DFT results

Crystal & System & Theory & Remark & Result \\
\hline
lead-doped β-Ga$_{2}$O$_{3}$ (C2/m) at a doping level of 6.3×10²⁰ cm⁻³ (1.67% of the gallium sites) & ordered array of neutral impurities, 6 nearest-neighbor O, pure host's r2SCAN lattice, local symmetry C$_{s}$, spin-orbit coupling neglected & r2SCAN & not checked against measurements; another form is close in energy, and other methods may prefer it & band velocity relative to the undoped band's (corrected for the array's band folding, conduction band, at the level that one electron per dopant would reach) 0.93; spectral weight kept by the unfolded band (conduction band, at the level that one electron per dopant would reach) 83 %; share of the band on Pb (conduction band, at the level that one electron per dopant would reach) 3.2 %; share of the band on the replaced atom before doping (conduction band, at the level that one electron per dopant would reach) 0.9 % \\
heavily silicon-doped BP (F-43m, 1.3×10²¹ dopant atoms/cm³ on 3.12% of the boron sites) & periodic dopants in the neutral charge state, lattice vectors of the r2SCAN-relaxed undoped host, spin-orbit effects omitted & r2SCAN & not checked against measurements & band velocity relative to the undoped band's (corrected for the array's band folding, at the Fermi surface) 0.98; spectral weight kept by the unfolded band (at the Fermi surface) 96 %; share of the band on Si (at the Fermi surface) 3.7 %; share of the band on the replaced atom before doping (at the Fermi surface) 1.2 % \\
HfS$_{2}$ in space group P-3m1 doped to 1.7×10²¹ cm⁻³ with Re on the Hf sublattice (11.1% of sites) & bulk layered host at its undoped r2SCAN+rVV10 lattice constants, regularly spaced neutral dopants, without spin-orbit effects & TASK on r²SCAN+rVV10 geometries & not checked against measurements & band velocity relative to the undoped band's (corrected for the array's band folding, conduction band, at the level that one electron per dopant would reach) 0.94; spectral weight kept by the unfolded band (conduction band, at the level that one electron per dopant would reach) 73 %; share of the band on Re (conduction band, at the level that one electron per dopant would reach) 24 %; share of the band on the replaced atom before doping (conduction band, at the level that one electron per dopant would reach) 8.4 % \\
crystalline GaAlAs$_{2}$ (P-4m2) with 6.8×10²⁰ cm⁻³ of Zn impurities at 6.25% Ga-site occupancy & ordered alloy, periodically repeated neutral dopants, lattice constants fixed at the undoped r2SCAN values, no SOC & TASK on r²SCAN geometries & not checked against measurements & band velocity relative to the undoped band's (corrected for the array's band folding, at the Fermi surface) 0.98; spectral weight kept by the unfolded band (at the Fermi surface) 94 %; share of the band on Zn (at the Fermi surface) 2.8 %; share of the band on the replaced atom before doping (at the Fermi surface) 0.9 % \\
I-substituted 2H-WS$_{2}$ (P63/mmc, 6.25% of the S sublattice, 2.3×10²¹ dopants/cm³) & bulk layered host at its undoped r2SCAN+rVV10 lattice constants, regularly spaced neutral dopants, without spin-orbit effects & r²SCAN on r²SCAN+rVV10 geometries & not checked against measurements & band velocity relative to the undoped band's (corrected for the array's band folding, at the Fermi surface) 1.07; spectral weight kept by the unfolded band (at the Fermi surface) 78 %; share of the band on I (at the Fermi surface) 6.5 %; share of the band on the replaced atom before doping (at the Fermi surface) 2.6 % \\
AlAs (F-43m) with Si on 6.25% of the Al sites (1.4×10²¹ cm⁻³) & periodic array of neutral dopants, at the undoped r2SCAN lattice, no spin-orbit coupling & HSE06 on r²SCAN geometries & not checked against measurements & band velocity relative to the undoped band's (corrected for the array's band folding, at the Fermi surface) 0.92; spectral weight kept by the unfolded band (at the Fermi surface) 82 %; share of the band on Si (at the Fermi surface) 14 %; share of the band on the replaced atom before doping (at the Fermi surface) 4.0 % \\
Pmc2₁ MgZnO$_{2}$ with an W-for-Mg substitution level of 3.12% (6.6×10²⁰ cm⁻³) & ordered alloy host, neutral dopants in a periodic supercell, lattice fixed at undoped r2SCAN values, C$_{s}$ site, without spin-orbit coupling & LAK on r²SCAN geometries & not checked against measurements; another form is close in energy, and other methods may prefer it & band velocity relative to the undoped band's (corrected for the array's band folding, at the Fermi surface) 0.94; spectral weight kept by the unfolded band (at the Fermi surface) 88 %; share of the band on W (at the Fermi surface) 6.4 %; share of the band on the replaced atom before doping (at the Fermi surface) 0.3 % \\
InAlP$_{2}$ (P-4m2) with S replacing 1.56% of the P atoms, i.e. 3.4×10²⁰ S atoms per cm³ & ordered alloy, periodically repeated neutral dopants, lattice constants fixed at the undoped r2SCAN values, no SOC & LAK on r²SCAN geometries & not checked against measurements & band velocity relative to the undoped band's (corrected for the array's band folding, at the Fermi surface) 0.98; spectral weight kept by the unfolded band (at the Fermi surface) 86 %; share of the band on S (at the Fermi surface) 3.6 %; share of the band on the replaced atom before doping (at the Fermi surface) 0.6 % \\
P63mc phase of ZnO incorporating 2.6×10²¹ As atoms per cm³ in place of 6.25% of its Zn atoms & neutral-dopant supercell, cell held at the pristine r2SCAN lattice, mirror-only site symmetry, spin-orbit coupling omitted & TASK on r²SCAN geometries & not checked against measurements; the mass is rough, as the band is strongly mixed & band velocity relative to the undoped band's (corrected for the array's band folding, at the Fermi surface) 0.80 \\
P63mc phase of GaN incorporating 2.7×10²¹ Zr atoms per cm³ in place of 6.25% of its Ga atoms & periodic dopants in the neutral charge state, lattice vectors of the r2SCAN-relaxed undoped host, spin-orbit effects omitted & HSE06 on r²SCAN geometries & not checked against measurements; dopant states pin the Fermi level, so the carrier count is an estimate & band velocity relative to the undoped band's (corrected for the array's band folding, conduction band, at the level that 0.5 electrons per dopant would reach) 1; spectral weight kept by the unfolded band (conduction band, at the level that 0.5 electrons per dopant would reach) 90 %; share of the band on Zr (conduction band, at the level that 0.5 electrons per dopant would reach) 3.2 %; share of the band on the replaced atom before doping (conduction band, at the level that 0.5 electrons per dopant would reach) 2.2 % \\
Ti_Zn-doped Zn$_{2}$SnO$_{4}$ (P$_{4122}$) at 6.25% site fraction, 1.5×10²¹ Ti/cm³ & periodic neutral impurity centers of point group 2, first coordination shell of 6 O, pristine r2SCAN lattice vectors, non-SOC calculation & LAK on r²SCAN geometries & not checked against measurements & band velocity relative to the undoped band's (corrected for the array's band folding, at the Fermi surface) 0.95; spectral weight kept by the unfolded band (at the Fermi surface) 95 %; share of the band on Ti (at the Fermi surface) 3.4 %; share of the band on the replaced atom before doping (at the Fermi surface) 1.1 % \\
F-43m GaAs containing 3.4×10²⁰ cm⁻³ of B_Ga defects (1.56% of Ga sites) & periodic dopants in the neutral charge state, lattice vectors of the r2SCAN-relaxed undoped host, spin-orbit effects omitted & r2SCAN & not checked against measurements & band velocity relative to the undoped band's (corrected for the array's band folding, conduction band, at the level that one electron per dopant would reach) 0.98; spectral weight kept by the unfolded band (conduction band, at the level that one electron per dopant would reach) 97 %; share of the band on B (conduction band, at the level that one electron per dopant would reach) 3.2 %; share of the band on the replaced atom before doping (conduction band, at the level that one electron per dopant would reach) 0.9 % \\
rhombohedral InGaZnO$_{4}$ (R3m) with Te substituting for 11.1% of the In (1.4×10²¹ dopants per cm³) & crystal with separate Ga and Zn layers, neutral dopants in a periodic supercell, undoped r2SCAN lattice parameters, C$_{s}$ site symmetry, without SOC & TASK on r²SCAN geometries & not checked against measurements; another form is close in energy, and other methods may prefer it & band velocity relative to the undoped band's (corrected for the array's band folding, at the Fermi surface) 0.91; spectral weight kept by the unfolded band (at the Fermi surface) 86 %; share of the band on Te (at the Fermi surface) 5.1 %; share of the band on the replaced atom before doping (at the Fermi surface) 2.8 % \\
F-43m ZnTe containing 5.6×10²⁰ cm⁻³ of P_Te defects (3.12% of Te sites) & regular array of uncharged dopant atoms, r2SCAN+rVV10-optimized cell of the undoped host, spin-orbit effects omitted & TASK on r²SCAN geometries & not checked against measurements & band velocity relative to the undoped band's (corrected for the array's band folding, at the Fermi surface) 0.98; spectral weight kept by the unfolded band (at the Fermi surface) 97 %; share of the band on P (at the Fermi surface) 3.3 %; share of the band on the replaced atom before doping (at the Fermi surface) 2.6 % \\
β-Ga$_{2}$O$_{3}$ (C2/m) with 4.17% Re occupancy of the Ga sublattice (N_Re = 1.6×10²¹ cm⁻³) & ordered array of neutral impurities, 6 nearest-neighbor O, pure host's r2SCAN lattice, local symmetry C$_{s}$, spin-orbit coupling neglected & TASK on r²SCAN geometries & not checked against measurements; dopant states pin the Fermi level, so the carrier count is an estimate & band velocity relative to the undoped band's (corrected for the array's band folding, conduction band, at the level that one electron per dopant would reach) 0.97; spectral weight kept by the unfolded band (conduction band, at the level that one electron per dopant would reach) 96 %; share of the band on Re (conduction band, at the level that one electron per dopant would reach) 1.6 %; share of the band on the replaced atom before doping (conduction band, at the level that one electron per dopant would reach) 2.1 % \\
BAs (F-43m) with Mg on 3.12% of the B sites (1.1×10²¹ cm⁻³) & periodic array of neutral dopants, at the undoped r2SCAN lattice, no spin-orbit coupling & TASK on r²SCAN geometries & not checked against measurements; the mass is rough, as the band is strongly mixed & band velocity relative to the undoped band's (corrected for the array's band folding, at the Fermi surface) 0.87 \\
P63mc phase of GaN incorporating 1.2×10²¹ In atoms per cm³ in place of 2.78% of its Ga atoms & periodic dopants in the neutral charge state, lattice vectors of the r2SCAN-relaxed undoped host, spin-orbit effects omitted & TASK on r²SCAN geometries & not checked against measurements & band velocity relative to the undoped band's (corrected for the array's band folding, conduction band, at the level that one electron per dopant would reach) 0.99; spectral weight kept by the unfolded band (conduction band, at the level that one electron per dopant would reach) 98 %; share of the band on In (conduction band, at the level that one electron per dopant would reach) 2.7 %; share of the band on the replaced atom before doping (conduction band, at the level that one electron per dopant would reach) 1.0 % \\
MgZnO$_{2}$:Zr (space group Pmc2₁) with Zr substituting 6.25% of Mg, [Zr_Mg] = 1.3×10²¹ cm⁻³ & ordered alloy, periodically repeated neutral dopants, lattice constants fixed at the undoped r2SCAN values, no SOC & HSE06 on r²SCAN geometries & not checked against measurements & band velocity relative to the undoped band's (corrected for the array's band folding, at the Fermi surface) 1.03; spectral weight kept by the unfolded band (at the Fermi surface) 90 %; share of the band on Zr (at the Fermi surface) 2.5 %; share of the band on the replaced atom before doping (at the Fermi surface) 0.6 % \\